Calculated properties

| compound | case | functional | remark | result |
|---|---|---|---|---|
| amorphous InGaZnO4 (cooled at 3 K/ps) | O atom (bonded to 1 In and 2 Ga; 3.46 Å from the defect) at interstitial H (charge -1; as a hydroxyl; nearest metals Ga at 2.4 Å, In at 2.5 Å, In at 2.8 Å, In at 3.2 Å and Zn at 3.3 Å) | DFT-r2SCAN | such values missed their lab check; a learned potential made the glass; it may ionize in a larger cell; metals trap two of the electrons, and in HSE06 such forms are almost never as stable as charge +1; includes a lasting rearrangement of the glass | electric quadrupole coupling constant C_Q of the O-17 nucleus 4.92 MHz; EFG asymmetry parameter η 0.67 |
| amorphous In-Ga-Zn oxide (In:Ga:Zn = 5:1:6) | O atom (bonded to 3 In and 1 Zn; 3.84 Å from the defect) at an O vacancy (charge +2; the missing O was bonded to 4 In; nearest metals In at 1.7 Å, In at 2.1 Å, In at 2.3 Å, In at 2.5 Å and Zn at 3.2 Å) | HSE06 on r2SCAN geometries | such values missed their lab check; a learned potential made the glass; includes a lasting rearrangement of the glass | electric quadrupole coupling constant C_Q of the O-17 nucleus 2.54 MHz |
| amorphous In-Ga-Zn oxide (In:Ga:Zn = 1:4:1) | O atom (bonded to 3 Ga; 3.96 Å from the defect) at an O vacancy (charge 0; the missing O was bonded to 1 In and 2 Ga; nearest metals Ga at 1.3 Å, Ga at 1.7 Å, In at 2.5 Å, Ga at 3.1 Å and Ga at 3.4 Å) | DFT-r2SCAN | such values missed their lab check; a learned potential made the glass | electric quadrupole coupling constant C_Q of the O-17 nucleus 4.98 MHz; EFG asymmetry parameter η 0.58 |
| amorphous oxide with a metal composition of In:Ga:Zn = 1:3:2 | O atom (bonded to 1 Ga and 2 Zn at 1.82 to 2.06 Å), non-defective cell, melt-quench realization 1 | LAK on r2SCAN geometries | such values missed their lab check; a learned potential made the glass | electric quadrupole coupling constant C_Q of the O-17 nucleus 5.27 MHz |
| amorphous oxide with a metal composition of In:Ga:Zn = 4:1:1 | O atom (bonded to 3 In and 1 Zn at 1.97 to 2.28 Å), non-defective cell, melt-quench realization 4 | r2SCAN with semicore states | such values missed their lab check; a learned potential made the glass | electric quadrupole coupling constant C_Q of the O-17 nucleus 1.45 MHz |
| amorphous oxide with a metal composition of In:Ga:Zn = 5:1:3 | O atom (bonded to 2 In and 2 Zn; 3.11 Å from the defect) at an O vacancy holding two H (charge 0; as two H on metals; the missing O was bonded to 3 In and 1 Zn; nearest metals In at 2.0 Å, In at 2.5 Å, Zn at 2.5 Å, In at 2.7 Å and In at 2.8 Å) | DFT-r2SCAN | such values missed their lab check; a learned potential made the glass; includes a lasting rearrangement of the glass | electric quadrupole coupling constant C_Q of the O-17 nucleus 2.74 MHz; EFG asymmetry parameter η 0.09 |
| amorphous In-Ga-Zn oxide (In:Ga:Zn = 2:1:1) | O atom (bonded to 2 Ga and 1 Zn; to 1 In, 1 Ga and 1 Zn without the defect; 1.57 Å from the defect) at an O vacancy (charge +2; the missing O was bonded to 1 In, 2 Ga and 1 Zn; nearest metals Ga at 2.1 Å, Ga at 2.2 Å, In at 2.7 Å, Ga at 3.0 Å and Zn at 3.1 Å) | HSE06 on r2SCAN geometries | such values missed their lab check; a learned potential made the glass; includes a lasting rearrangement of the glass | electric quadrupole coupling constant C_Q of the O-17 nucleus -5.86 MHz |
| amorphous In2O3 | O atom (neighbours In at 2.18 Å (which has 5 O), In at 2.19 Å (5 O), In at 2.21 Å (5 O), In at 2.24 Å (6 O); 2.32 Å from the defect) at interstitial H (charge -1; as H on metal; nearest metals In at 1.7 Å, In at 2.0 Å, In at 3.0 Å, In at 3.1 Å and In at 3.1 Å) | LAK on r2SCAN geometries | such values missed their lab check; a learned potential made the glass; usually not the lowest form at this charge; includes a lasting rearrangement of the glass | electric quadrupole coupling constant C_Q of the O-17 nucleus -1.51 MHz; EFG asymmetry parameter η 0.79 |
| amorphous oxide with a metal composition of In:Ga:Zn = 3:1:2 | O atom (bonded to 1 Ga and 3 Zn; 3.48 Å from the defect) at interstitial H (charge -1; as a hydroxyl; nearest metals Ga at 2.3 Å, In at 2.7 Å, In at 2.7 Å, Zn at 3.1 Å and In at 3.2 Å) | DFT-r2SCAN | such values missed their lab check; a learned potential made the glass; metals trap two of the electrons, and in HSE06 such forms are almost never as stable as charge +1; includes a lasting rearrangement of the glass; the sign means little, as η is near 1 | electric quadrupole coupling constant C_Q of the O-17 nucleus -3.51 MHz; EFG asymmetry parameter η 0.91 |
| amorphous In-Zn oxide (In:Zn = 1:1) | O atom (bonded to 2 In and 1 Zn at 1.99 to 2.12 Å), defect-free, quenched sample 1 | HSE06 on r2SCAN geometries | such values missed their lab check; a learned potential made the glass; the sign means little, as η is near 1 | electric quadrupole coupling constant C_Q of the O-17 nucleus 3.65 MHz |